Calculations on Ga2S3 (space group Imm2) (+0.5% biaxial strain in the (001) plane) with B1WC yield a calculated minimum vertical band gap of 2.645 eV. Measurements on unstrained Ga2S3 (Cc) find a band gap of 3.2 eV.
With PBEsol, we obtain for Ni3 Pd1 Si4 (space group Amm2) (remark: without LO-TO splitting) a highest Γ-point phonon frequency of 431 cm⁻¹.
Calculations on InGa2Sb3 (space group P63mc) with r²SCAN+SOC yield an enthalpy of formation of -0.20 eV per atom.
With HSE06+D3(BJ), we obtain for Sn1 Te6 Ti2 (space group P-31m) a mean atomic volume of 26.7 Å³/atom.
With HSE12s, we obtain for Ta2Nb3W (space group Cm) a calculated electronic band gap of 0.00 eV.
Calculations on Cd2 Ni3 Si1 (space group R-3m) with rSCAN yield a near-Fermi-level density of states (DOS, window half-width ≈ 0.2 eV) of 0.390 states/eV per atom.
Calculations on MgScCoNi3 (space group R3m) with LDA yield a calculated electronic band gap of 0.00 eV.
Calculations on As2 Be2 Bi2 Ge1 Sn1 (space group C2) with AM05 yield a near-Fermi-level density of states (DOS, window half-width ≈ 0.2 eV) of 0.044 states/eV per atom.